Calculated properties

MgZnHf4In6 in C2/m was studied in DFT-LDA, where its theoretical electronic band gap equals 0.0 eV.